| Formula | System | Method | Remark | Result |
|---|---|---|---|---|
| β-silicon nitride | Pd_Si, net magnetization 3 μB (q = -1), 2 μB (q = -2) | HISS | the spin is unsure; this method missed its lab check | (1-/2-) double acceptor level above the valence band 2.97 eV; (1-/2-) double acceptor level below the conduction band 3.65 eV |
| amorphous In-Ga-Zn oxide (In:Ga:Zn = 4:2:3) | hydroxyl's H at interstitial H (charge +1) | LAK on r²SCAN geometries | such values missed their lab check, which had only other elements; a learned potential made the glass; some sites aren't minima in HSE06; some sites include a lasting rearrangement of the glass | average absolute value of C_Q(²H) across the 6 O–H sites whose O has 1 In and 2 Zn bonded neighbors 0.249 MHz |
| amorphous indium gallium zinc oxide with an atomic ratio of In:Ga:Zn = 2:2:1 | O atom (bonded to 1 In and 2 Ga; 3.37 Å from the defect) at interstitial H (charge +1; as a hydroxyl; nearest metals Zn at 2.4 Å, In at 2.6 Å, In at 2.7 Å, Zn at 2.8 Å and Ga at 2.9 Å) | r²SCAN | not checked against measurements; a learned potential made the glass; without the cell's charged background, about 0.2 eV higher per unit of positive charge; with the core hole its sign may differ | O 1s BE shift (initial state only) vs. mean O BE of the defect-free film 0.13 eV; defect-induced initial-state shift in the O 1s binding energy of the same atom -0.23 eV |
| CH2C(OH)CHCO* → CH2C(O)CHCO* + H* on Ru(0001) | - | harmonic transition-state theory on rev-vdW-DF2 | this method missed its lab check on barriers | 200 °C forward rate constant, log10(k/s⁻¹) 9.4; 300 °C forward rate constant, log10(k/s⁻¹) 10.0; 400 °C forward rate constant, log10(k/s⁻¹) 10.4; log10 of the reverse reaction rate per site in s⁻¹ at unit coverages and 300 °C 4.4; log10 of the reactive sticking coefficient at 300 °C 0.0 |
| InGaZnO4 (amorphous, low density, 5.24 g/cm³) | O atom (bonded to 2 In and 2 Zn; 3.74 Å from the defect) at an O vacancy holding two H (charge 0; as two H on metals; the missing O was bonded to 2 In and 2 Zn; nearest metals In at 1.9 Å, In at 2.2 Å, Zn at 2.3 Å, Zn at 2.3 Å and Ga at 3.4 Å) | r²SCAN | not checked against measurements; a learned potential made the glass; with the core hole its sign may differ | O 1s BE shift (initial state only) vs. mean O BE of the defect-free film -0.27 eV; defect-induced initial-state shift in the O 1s binding energy of the same atom 0.03 eV |
| one N atom replacing one O atom in amorphous In-Ga-Zn oxide (In:Ga:Zn atomic ratio 2:1:1) | on a host O site, original nearest neighbours Zn (1.99 Å), Zn (2.02 Å), In (2.15 Å) and In (2.17 Å) | HSE | a learned potential made the glass; not checked against measurements, and a related check on crystals missed; one site in one model | (1+/1-) transition level above the valence band 1.14 eV |
| gaseous SbH2Et⁻ | doublet, anion of: ethyldihydridoantimony | ωB97X-D3(BJ) | the ion is at best metastable | Sb Hirshfeld charge -0.32 e; lowest Hirshfeld charge on a terminal H atom bonded to the central Sb -0.18 e; maximum partial charge (Hirshfeld) of any monatomic H ligand on the central Sb -0.12 e; q_Hirshfeld(Et) -0.38 e; Hirshfeld spin population ρ_spin(Sb) 0.55; minimum Hirshfeld spin population on a terminal H atom bonded to the central Sb 0.03 |
| amorphous In-Ga-Zn oxide (In:Ga:Zn = 1:3:2) | Ga atom (neighbours O at 1.82, 1.85, 1.86 and 1.92 Å; nearest metal In at 3.01 Å; 4.53 Å from the defect) at an O vacancy (charge +1; the missing O was bonded to 2 In, 1 Ga and 1 Zn; nearest metals In at 2.0 Å, In at 2.0 Å, Ga at 2.2 Å, Zn at 2.5 Å and Zn at 3.6 Å) | r²SCAN | not checked against measurements; a learned potential made the glass; this method's Ga and In couplings were 30 to 70% too small in two measured radicals; the isotropic part lacks core polarization; this form is never the stable one in HSE06 | isotropic hyperfine parameter for ⁶⁹Ga 155 MHz; smallest-magnitude ⁶⁹Ga A-tensor principal value 149 MHz; ⁶⁹Ga HFC tensor principal value of intermediate magnitude 149 MHz; gallium-69 principal hyperfine parameter A of largest magnitude 167 MHz |
| AlH3Cl adsorbed on θ-CuAl2(001) with Al termination | - | rev-vdW-DF2 | this method missed its lab check | formation energy w.r.t. Al(s) + HCl(g) + H2(g) -2.33 eV |
| restructured bare (010) surface of β-Ga2O3 following adsorption of 15.3 molecules of HCl per square nanometer | reaction HCl(g) → HCl(surface, split or whole), periodic surface cell, 1.37 nm² in area | HSE06//r²SCAN+rVV10 | not checked against measurements; a rebuilt layer, which a real surface needn't reach | avg. reaction energy, zero to current coverage -0.85 eV; ΔE_r averaged over the coverage interval starting at 10.2 nm⁻² and ending at this coverage -0.01 eV |
| Mo(110)/a-Al2O3/Mo(110) (+6.2 O/nm²) | Mo atom (bonded to 1 O at 2.21 Å, 8 Mo at 2.53 to 3.30 Å and 1 Al at 2.78 Å; 2.0 Å from the defect's centre; in the electrode's outer plane) at an O vacancy (1.2 Å outside the electrode's outer plane) in a stack | PBEsol ΔSCF on r²SCAN geometries | atoms' shifts narrowly missed their lab check; one small model of the interface; the stack has a lower, rebuilt form | molybdenum 3d5/2 photoelectron binding energy E_b below the Fermi level, calibrated to one experimental reference line 227.98 eV; ΔE_B(Mo 3d) relative to the electrode-interior average without the defect -0.14 eV; initial-state (IS) core-level shift ΔE_IS of Mo 3d, with the mean binding energy inside the electrode of the defect-free system taken as zero -0.11 eV; final-state contribution to the Mo 3d core-level shift relative to the mean line inside the electrode without the defect -0.03 eV |
| (CH3)3CN on Si-terminated t-MoSi2(112) | slab area 1.65 × 10⁻¹⁴ cm² per cell | r²SCAN+rVV10//rev-vdW-DF2 | not checked against measurements; the surface itself rearranges | average formation energy per adsorbate at a coverage of 4.2 nm⁻², relative to gas-phase CH4, NH3 and H2 3.01 eV |